Simulation summary

Calculations on Zr at the In position in rock salt InP (1 in 16) with hybrid DFT (HSE06) yield a density of states within about 0.4 eV of the Fermi energy of 0.322 states/eV per atom.
Calculations on a neutral S-on-C antisite in Sc8CN3S3 (space group R-3m) (60-atom cell) with DFT-PBEsol yield a density of states within about 0.4 eV of the Fermi energy of 0.349 states/eV per atom.
Calculations on a neutral missing Hf atom in HfTaVC₂ (space group R3m, no. 160) (35-atom cell) with DFT-PBEsol yield a density of states within about 0.4 eV of the Fermi energy of 0.481 states/eV per atom.
Calculations on Cd substituting for Al in TaCo2Al (space group Fm-3m) (1 in 8) with hybrid DFT (HSE06) yield a density of states within about 0.4 eV of the Fermi energy of 0.313 states/eV per atom, a net spin magnetisation per cell of 15.8 μ_B and a largest local spin magnetic moment μ_spin of 1.396 μ_B.